Computed values

matlockite-type barium chloride fluoride / TDDFT on the F centre (PBE0, in an embedded cluster) / TDDFT ⟨E_abs⟩ of the F center: 2.73 eV / TD-DFT energy of the lowest component of the F-centre absorption band: 2.56 eV / splitting of the F-center band components at the TD-DFT level: 0.51 eV